DFT results

Calculations on BiSnSe3 in R-3 with r2SCAN+rVV10 yield a median energy of the optical transitions of 3.376 eV.
With r2SCAN meta-GGA, we obtain for Hf2TeSe in Pc a formation energy of -0.96 eV/atom.
Calculations on PtCuSr3O6 in C2/c with PBEsol+U (remark: not the ground state) yield a largest spin moment on one atom of 0.000 μB.
Calculations on a two-dimensional crystal of RuSe2 in C2/m (thickness of 2 layers) with rev-vdW-DF2 yield an ionization potential of 5.01 eV.
Calculations on CuMn2As2O8(001) surface in P-1 (12.3 Å thick film) with r2SCAN+rVV10 yield a magnetic moment of 0.85 μB/atom.
Calculations on a neutral O interstitial in NaNiAsO4 in P-1 (42-atom cell) with GGA-PBEsol yield a net spin moment of the cell of 12 μB and a largest spin moment on one atom of 1.565 μB.
With GGA-PBEsol, we obtain for a neutral vacant gold site (Va_Au) in Zn2Au2Ba3P4 in P-3m1 (33-atom simulation cell, with respect to the elemental phases) a formation energy of 0.96 eV.
With GGA-PBEsol, we obtain for IrTaSr(100) surface in P4/nmm (9.0 Å thick film) a work function of 3.35 eV.
Calculations on bromine substituting for tellurium (Br_Te) (site 3 of 3) in ZrTe3 in P21/m (substitution level 1/24) with HSE06+D3(BJ) yield a substitution energy of -0.81 eV.
With r2SCAN meta-GGA, we obtain for Bi16Pt15AlYb16 in I-43m a lattice constant a of 13.45 Å.
With r2SCAN meta-GGA, we obtain for NiPtFeMo(100) surface in I-4m2 (7.2 Å thick film) (remark: doubtful) a work function of 4.65 eV.
With HSE06 hybrid DFT, we obtain for Fe2Cs2I5Br in Cm (remark: doubtful: the cells may be in different spin or electronic states, so their differences needn't come from the stated change) a theoretical band gap of 1.52 eV.
Calculations on a two-dimensional crystal of HgPF6Br in P1 (1 monolayer) with PBEsol+D3 (remark: doubtful) yield an ionization potential of 9.83 eV.
With r2SCAN meta-GGA, we obtain for the (110) surface of Ba2CaRuO6 in Fm-3m (5.9 Å film) (remark: not the ground state) a mean distance to the nearest neighbour of 2.094 Å, a distance between the film's outermost nuclei of 5.005 Å and a shortest distance between two atoms of 1.772 Å.
Calculations on neutral iridium on the platinum site (Ir_Pt) (next to 2 Ir and 10 Pt) in Pt7Ir in Fm-3m (32-atom supercell) with optB88-vdW yield a density of states within about 0.4 eV of the Fermi level of 1.474 states/eV per atom.
With PET-OMat-S (machine-learned potential), we obtain for Ni2SrGe in R-3m (remark: without LO-TO splitting) a highest zone-center phonon of 253 cm-1.